Simulation summary

crystal; symmetry; system; theory; remark; result
K3Na2SnP3; Cmce; interstitial P; hybrid DFT (HSE06); -; "transition level above valence band (+2/+1) 0.20 eV; transition level below conduction band (+2/+1) 1.62 eV; transition level above valence band (+1/0) 0.66 eV; transition level below conduction band (+1/0) 1.17 eV; transition level above valence band (0/-1) 1.44 eV; transition level below conduction band (0/-1) 0.38 eV"
AgInTeSe; No. 9; N_Se defect; r2SCAN+rVV10 with HSE06 band edges; -; "transition level above valence band (0/-1) 0.04 eV; transition level below conduction band (0/-1) 0.88 eV"
cubic cadmium telluride; -; nearest-neighbor Br_Te–V_Cd pair; hybrid DFT (HSE06); -; "transition level above valence band (+1/-1) 0.32 eV; transition level below conduction band (+1/-1) 1.20 eV"
Mg2TaN3; No. 12; Ta_i defect; hybrid DFT (HSE06); further charges may be stable; "transition level above valence band (+2/+1) 2.13 eV; transition level below conduction band (+2/+1) 0.00 eV; transition level above valence band (+1/0) 2.13 eV; transition level below conduction band (+1/0) 0.00 eV"
Ir2S3; Pbcn; V on Ir's site; r2SCAN with HSE06 band edges; -; "transition level above valence band (+1/0) 0.04 eV; transition level below conduction band (+1/0) 1.74 eV; transition level above valence band (0/-1) 0.88 eV; transition level below conduction band (0/-1) 0.90 eV"
YSc3O6; Ia-3; Zr on Y's site; hybrid DFT (HSE06); -; "transition level above valence band (+1/0) 5.06 eV; transition level below conduction band (+1/0) 0.37 eV; transition level above valence band (0/-1) 5.16 eV; transition level below conduction band (0/-1) 0.27 eV"
Mg2InSbN4; No. 31; H_i defect; r2SCAN with HSE06 band edges; -; "transition level above valence band (+1/0) 2.21 eV; transition level below conduction band (+1/0) 0.03 eV"
monoclinic HfO2; P21/c; S on O's site next to Ta on Hf's site; DFT (r2SCAN); "the host may rearrange around S_O–Ta_Hf(+7); S_O–Ta_Hf(+7) may not be converged; S_O–Ta_Hf(+5) may not be converged; the host may rearrange around S_O–Ta_Hf(+5); a level of S_O–Ta_Hf may be missing"; transition level above valence band (+7/+5) 0.02 eV
Rb2PtCl6; Fm-3m; Rb vacancy; r2SCAN+rVV10 with HSE06 band edges; further charges may be stable; "transition level above valence band (0/-1) 0.97 eV; transition level below conduction band (0/-1) 2.18 eV"
corundum (aluminum oxide); -; nearest-neighbor Cl_O–F_O pair; hybrid DFT (HSE06); a lower state of Cl_O–F_O(+3) may be missing; "transition level above valence band (+3/+2) 0.43 eV; transition level below conduction band (+3/+2) 7.68 eV"
KY3F10; Fm-3m; Hf on Y's site; hybrid DFT (HSE06); -; "transition level above valence band (+1/0) 7.92 eV; transition level below conduction band (+1/0) 1.24 eV; transition level above valence band (0/-1) 8.21 eV; transition level below conduction band (0/-1) 0.95 eV"
bismuth(III) telluride; No. 12; Bi_i defect; hybrid DFT (HSE06); "further charges may be stable; From another starting structure this defect rearranged the whole cell, so a lower form exists, its energies are upper limits, and its levels may be wrong"; "transition level above valence band (+3/+1) 0.45 eV; transition level below conduction band (+3/+1) 0.09 eV; transition level above valence band (+1/0) 0.54 eV; transition level below conduction band (+1/0) 0.00 eV"